Computed values

crystal, symmetry, system, functional, remark, formation energy E_f [eV]
SiO2, "Pna21, no. 33", "neutral oxygen vacancy (site 2 of 2), 24-atom cell, Si-rich", SevenNet-0 (machine-learned potential), -, 1.08
Mg2Zn2SiGeS8, "C2/m, no. 12", "neutral sulfur vacancy (next to 1 Mg, 1 Si and 2 Zn), 28-atom cell, from the pure elements", r2SCAN meta-GGA, -, 1.60
LuBa2Cu3O6, P4/mmm, "neutral Cu vacancy (4-fold site), 48-atom cell, from the pure elements", DFT (PBEsol), doubtful, 0.94
Hf2TiSnO8, Immm, "neutral Ti-on-Hf antisite, 24-atom cell, from the pure elements", SevenNet-l3i5 (machine-learned potential), -, 1.74
α-Zr, "P63/mmc, no. 194", "neutral interstitial nitrogen atom, 36-atom cell, from the pure elements", LAK, doubtful: it includes the strain energy of another functional's geometry, -3.93
Al3GaP4, P-43m, "neutral Al-on-P antisite, 32-atom cell, from the pure elements", MACE-MPA-0 (machine-learned potential), -, 2.82
NbP, "I41md, no. 109", "neutral niobium self-interstitial, 36-atom cell, P-rich", r2SCAN+D3(BJ)-ATM, doubtful, 7.34
BeGeAsP, "Pm, no. 6", "neutral phosphorus vacancy (next to 3 Be and 1 Ge), 32-atom cell, from the pure elements", PET-OMat-S (machine-learned potential), -, 1.60
HfZrSi2O8, I-4m2, "neutral Hf-on-Si antisite (site 2 of 2), 36-atom cell, from the pure elements", DFT-LDA, doubtful: it includes the strain energy of another functional's geometry, 0.85
Pb2SnSe3, "P2/m, no. 10", "neutral selenium vacancy (site 2 of 4), 24-atom cell, from the pure elements", rSCAN, doubtful: it includes the strain energy of another functional's geometry, 2.23
Sc3AlN4, "P4/mmm, no. 123", "neutral scandium vacancy (site 2 of 2), 32-atom cell, from the pure elements", WC, doubtful: it includes the strain energy of another functional's geometry, 9.30
Ge2SiN4, I-42d, "neutral Si vacancy, 28-atom cell, from the pure elements", DFT-LDA, doubtful: it includes the strain energy of another functional's geometry, 11.33
GaAlB2N4, "P3m1, no. 156", "neutral boron-on-gallium antisite defect, 32-atom cell, from the pure elements", MACE-MPA-0 (machine-learned potential), -, -1.63
InGaAl2O6, "R3, no. 146", "neutral gallium self-interstitial, 40-atom cell, from the pure elements", PW91, doubtful: it includes the strain energy of another functional's geometry, 6.62
W2MoSi6, "Fmmm, no. 69", "neutral silicon vacancy (next to 3 Mo, 5 Si and 2 W), 27-atom cell, from the pure elements", LAK, doubtful: it includes the strain energy of another functional's geometry, 2.68
tetragonal AgInSe2, -, "neutral indium-on-silver antisite defect, 32-atom cell, from the pure elements", DFT (PBEsol), -, 0.71